| Formula | Space group | System | Theory | Remark | Result |
|---|---|---|---|---|---|
| polar orthorhombic HfO<sub>2</sub> (space group 29) with a cation-site Ti fraction of 12.5% | - | (001) film, +2% epitaxial strain, one Hf<sub>28</sub>Ti<sub>4</sub>O<sub>64</sub> SQS supercell | PBEsol | not checked against measurements | mean static permittivity (at fixed strain) 33.1; static permittivity normal to the film (at fixed strain) 34.2; mean optical permittivity 5.39; static permittivity along the long axis a (at fixed strain) 25.1; static permittivity along b (at fixed strain) 40.2; static permittivity along the polar axis c (at fixed strain) 34.2 |
| F-terminated m-ZrO<sub>2</sub>(-111) (18.0 F nm⁻²) | - | reaction Zr(NMe2)2* + F* + HNMe2(g) → Zr(NMe2)3* + HF(g) at a top Zr atom (originally bonded to already come out onto the surface, 6.4 Å from its site, and has 6 F), with surface reconstruction, 1.33 nm² surface cell | HSE06-D3(BJ)//r2SCAN+rVV10 | not checked against measurements; includes a rearrangement of the surface; the surface has many rebuilt forms, and lower ones may exist; the surface is metastable, as it has a lower form | reaction energy of the ligand's uptake 1.32 eV |
| Zn(C2H5)(acac) adsorbed on Co(0001) | - | acac: acetylacetonate | optB88-vdW//rev-vdW-DF2 | the same calculation in rev-vdW-DF2 missed its lab check on binding energies; a bond is so stretched that an adsorbate may be little more than its pieces; some starts fell apart, so it may be short-lived | harmonic free energy of adsorption at 10 Pa (200 °C) -0.26 eV; harmonic free energy of adsorption at 10 Pa (300 °C) 0.04 eV; harmonic free energy of adsorption at 10 Pa (400 °C) 0.35 eV |
| pristine Ru(0001) | - | reaction RuCp2 → C10H9Ru* + H* (by C-H scission; RuCp2 = bis(cyclopentadienyl)ruthenium) at a full inhibitor layer of bis(dimethylamino)dimethylsilane (bound by SiMe2(NMe2)2 → SiC6H17N2* + ½ H2; 1.9 per nm²), less one molecule per cell,, 1.57 nm² supercell, gas pressure 10 Pa | transition-state theory on optB88-vdW//r2SCAN+rVV10 | not checked against measurements; assumes that the H is carried off; from a constrained structure, not a true saddle; the top may be a constrained point on the way into the layer; with estimated vibrations | log10 of the net rate per site in s⁻¹, ignoring competing reactions (150 °C) 4.2; log10 of the net rate per site in s⁻¹, ignoring competing reactions (250 °C) 4.2; log10 of the net rate per site in s⁻¹, ignoring competing reactions (350 °C) 4.0 |
| bare W(110) versus amorphous Si3N4 with 4.3 NH2 and 4.3 NH per nm² | - | initial uptake of Mo(C6H6)2 after the inhibitor acetic acid (100 Pa; a full layer wherever it stays), precursor at 10 Pa | transition-state theory on rev-vdW-DF2//r2SCAN+rVV10 (no better than guessing on published processes) | this method missed its lab check on sticking probabilities; first steps on ideal surfaces, not a film's selectivity; one patch of a glass that a learned potential made; the slab has a lower form; this approach missed its lab check on selectivity; uptake on Si3N4 is rough; uptake on W(110) is rough | log10 of the uptake rate on W(110) over that on Si3N4 (250 °C) -10.6; log10 of the uptake rate on W(110) over that on Si3N4 (350 °C) -9.4 |
| pristine TiN(100) compared to amorphous Si<sub>3</sub>N<sub>4</sub> bearing NH<sub>2</sub> (4.3 nm⁻²) and NH (4.3 nm⁻²) | - | initial uptake of (1-ethyl-1,4-cyclohexadiene)(ethylbenzene)ruthenium after the inhibitor bis(dimethylamino)dimethylsilane (100 Pa; a full layer wherever it stays), at 10 Pa precursor | transition-state theory on r2SCAN+rVV10 (no better than guessing on published processes) | this method missed its lab check on sticking probabilities; first steps on ideal surfaces, not a film's selectivity; one patch of a glass that a learned potential made; the slab has a lower form; this approach missed its lab check on selectivity; uptake on Si3N4 is rough; uptake on TiN(100) is rough | log10 of the uptake rate on TiN(100) over that on Si3N4 (250 °C) -9.4; log10 of the uptake rate on TiN(100) over that on Si3N4 (350 °C) 6.2 |
| Si-terminated PtSi(011) slab with Mo substituted at one Si site 3.1 Å below the surface | - | b < a < c setting, Mo relaxes off-site | rev-vdW-DF2 | a host atom moved far off its site | height of Mo above the clean surface's top atoms -2.17 Å; displacement of Mo from the lattice site 1.16 Å; distance from Mo to the nearest Si 2.49 Å; distance from Mo to the nearest Pt 2.63 Å; Bader charge of Mo 0.66 e; largest displacement of a host atom 1.39 Å |
| CaPb<sub>3</sub> | Pm-3m, cubic | r2SCAN-relaxed structure | r2SCAN+SOC | the lattice has imaginary phonons at 295 K in one or more functionals | ballistic conductance per area (across the (001) plane) 0.234 ×10¹⁵ S/m²; ballistic conductance per area (across the (110) plane) 0.257 ×10¹⁵ S/m²; ballistic conductance per area (across the (111) plane) 0.261 ×10¹⁵ S/m² |
| an isolated pair of neutral Ti and Y atoms | - | lowest electronic state found, spin-unrestricted | scalar-relativistic r2SCAN | - | expectation value of S² (0.25 Å apart) 0.76; expectation value of S² (0.3 Å apart) 3.76; expectation value of S² (0.35 Å apart) 3.76; expectation value of S² (0.4 Å apart) 3.76; expectation value of S² (0.45 Å apart) 3.76; expectation value of S² (0.5 Å apart) 0.77 |
| InGaZnO<sub>4</sub> in the amorphous phase | - | O atom (bonded to 1 Ga and 2 Zn; 3.14 Å from the defect) at interstitial H (charge +1; as a hydroxyl; nearest metals Zn at 2.5 Å, Zn at 2.5 Å, In at 2.6 Å, Zn at 2.7 Å and Ga at 3.1 Å) | r²SCAN | not checked against measurements; a learned potential made the glass; includes a lasting rearrangement of the glass; without the cell's charged background, about 0.2 eV higher per unit of positive charge; with the core hole its sign may differ | initial-state O 1s binding-energy shift (relative to its element's mean in the defect-free film) -0.06 eV; initial-state O 1s binding-energy shift (relative to the same atom without the defect) -0.20 eV |
| InP | F-43m, cubic | under (111)[11-2] shear, all other stress components relaxed | r²SCAN | - | volume change (at 21% shear strain) -1.5 %; volume change (at 24.5% shear strain) -2.0 %; volume change (at 28% shear strain) -2.7 %; volume change (at 31.5% shear strain) -3.4 %; volume change (at 35% shear strain) -4.2 %; volume change (at 38.5% shear strain) -5.2 % |
| Rh(acac)(CO)2 adsorbed on Al/Rh-terminated RhAl(110) | - | acac: acetylacetonate | rev-vdW-DF2 | this method missed its lab check | adsorption energy (negative if bound) -2.77 eV; formation energy (against Rh(s), CH4(g), H2O(g) and H2(g)) 6.96 eV |
| amorphous gallium zinc oxide with an atomic Ga:Zn ratio of 5:1 | - | Ga atom (bonded to 5 O; 3.81 Å from the defect) at an O vacancy holding one H (charge -1; as H on metal; the missing O was bonded to 2 Ga and 1 Zn; nearest metals Ga at 1.2 Å, Ga at 1.8 Å, Zn at 2.5 Å, Ga at 3.3 Å and Ga at 3.3 Å) | LAK on r2SCAN geometries | such values missed their lab check; a learned potential made the glass; metals trap two of the electrons, and in HSE06 such forms are almost never as stable as charge +1 | quadrupole coupling C_Q of ⁷¹Ga -17.7 MHz |
| otherwise H-terminated 4H-SiC(000-1) with bilayer steps | - | reaction NH3(g) → NH2* + H* (dissociative adsorption; NH2 goes to the Si atom and H to the C atom) at an atom of a step's edge and a top atom bonded to it (bare Si and bare C), 2.62 nm² simulation cell | HSE06-D3(BJ)//r2SCAN+rVV10 | r2SCAN+rVV10 missed its lab check on barriers | activation barrier (from the adsorbed state) 0.57 eV; transition-state energy (relative to the separated reactants) -0.93 eV; reverse barrier 2.42 eV |
| near-interface Si dangling bond with one O and two Si back-bonds at SiO<sub>2</sub>-covered Si<sub>0.75</sub>Ge<sub>0.25</sub>(001) strained to Si | - | 0.7 Å into the Si0.75Ge0.25 from interface 2, total charge +1, reaction: among the atoms of Si-H + H on an anion, a step that breaks O-H and forms H-H | HISS | one path at one site in one model; a more direct path may be much lower; the H2 is bound to the site; the same calculation in HSE06 missed its lab check | forward barrier 0.26 eV; reverse barrier 0.08 eV |
| monoclinic HfO<sub>2</sub> | P2<sub>1</sub>/c, monoclinic | Si dopant on a Hf site neighboring a Sn dopant on a Hf site, charge 0, C1 symmetry, local vibrational mode: the 2nd highest of 3 | PBEsol at r2SCAN's lattice | its lab check passed, but had no case like this; may lie within the host's longitudinal optical band | harmonic wavenumber 824 cm-1 |